Calculated properties

formula & space group & case & functional & remark & result & expt. \\
\hline
MgCd$_3$SeTe$_3$ & No. 156 & - & PET-OMAD-S+D3(BJ) (machine-learned potential) & - & bulk modulus 45 GPa & - \\
LaNbO4 & I41/a & +3% uniaxial strain along [001] & r2SCAN+SOC & - & energy relative to the unstrained cell 4.969 meV/atom; uniaxial stress, positive in tension 3.699 GPa & - \\
SrLaPd$_2$Sb$_2$ & No. 164 & - & vdW-DF3-opt1 & - & volume 25.6 Å³/atom & - \\
Ir$_2$AsPO$_8$ & No. 44 & - & MACE-MPA-0 (machine-learned potential) & doubtful: the cell and its end members may not have kept one structure & energy of mixing from IrAsO4 and IrPO4 in the I41md structure -5.882 meV/atom & - \\
CaPtCu$_2$ & No. 160 & lattice parameters set to CaNiCu$_2$ values & DFT (r2SCAN) & - & lowest optical phonon at the zone centre (negative if imaginary) 86.00 cm⁻¹ & - \\
Cu$_2$InAlSe$_4$ & No. 82 & ε$_{biax}$ = +1.5% in the (001) plane, all other strains zero & hybrid DFT (HSE06) & without LO-TO splitting & highest zone-center phonon frequency 338 cm-1 & - \\
TaV$_2$MoO$_6$ & No. 146 & 5 GPa & TASK & doubtful & net magnetic moment 0.30 μB/atom & - \\
LiH$_4$WNS$_4$ & No. 82 & - & PET-MAD-S 1.6+D3(BJ) (machine-learned potential) & without LO-TO splitting & highest zone-center phonon frequency 3322 cm-1 & - \\
Sr$_2$Ni$_3$ & No. 164 & - & WC & - & theoretical band gap 0.00 eV & - \\
BaPbWO6 & P312 & at 2 GPa & hybrid DFT (HSE06) & - & theoretical smallest direct gap 2.716 eV & - \\
Sr$_3$BeN$_2$O & No. 123 & - & PET-OMAD-S (machine-learned potential) & - & shear modulus (Hill average) 37.02 GPa; Young's modulus (Hill average) 95.63 GPa; elastic constant C11 140.6 GPa; elastic constant C12 38.55 GPa; elastic constant C13 40.77 GPa; elastic constant C33 169.8 GPa & - \\
ilmenite-type LiNbO3 & R-3 & +1% biaxial strain in the (0001) plane & DD-RSH-CAM & - & theoretical smallest direct gap 6.886 eV & unstrained LiNbO3 (R3c): smallest direct gap 4.0 eV (single crystal, 298 K, direct transition) \\
In$_4$Ga$_3$P$_7$ & No. 160 & - & DFT (PBEsol) & - & bulk modulus 72 GPa & - \\
FrYS$_2$ & No. 194 & - & DFT (PBEsol) & - & hole mass (harmonic mean over directions) 0.567 m_e; shear modulus (Hill average) 26.53 GPa; Young's modulus (Hill average) 66.66 GPa; elastic constant C11 79.59 GPa; elastic constant C12 27.43 GPa & - \\
HfPd$_6$Zn & No. 123 & ε$_{biax}$ = -0.75% in the (001) plane & HISS & - & theoretical band gap 0.00 eV & - \\
CdMg$_4$S$_4$Se & No. 119 & ε$_{biax}$ = -1.5% in the (110) plane & DD-r2SCANH & - & theoretical smallest direct gap 4.571 eV & - \\